(110)-oriented monoclinic MgMnBi2S4Br2 surface (No. 12), d_slab = 11.1 Å; TASK (remark: not the ground state); ionization potential: 5.69 eV
Cs2UI6 (P-3m1), (10-10) surface, 14.3 Å film; r2SCAN meta-GGA; ionization potential: 5.08 eV
(11-20)-oriented trigonal Eu2H3Br surface (No. 164), d_slab = 4.0 Å; HSE06 hybrid DFT; ionization potential: 3.56 eV
B2S2O9, sheet; r2SCAN meta-GGA; ionization potential: 10.00 eV
(110)-oriented monoclinic NaLiZnSe2 surface (No. 12), d_slab = 11.4 Å; r2SCAN meta-GGA; ionization potential: 5.29 eV
GaAl4N5 (I-4), (100) surface, 10.4 Å film; r2SCAN meta-GGA; ionization potential: 5.92 eV
trigonal Mg2Ga2S2Se3 (No. 164), two-dimensional crystal, 1-layer; DFT-LDA; ionization potential: 5.11 eV
(010)-oriented monoclinic Sr2SbSnP surface (No. 11), d_slab = 17.6 Å; DFT (PBEsol); ionization potential: 3.90 eV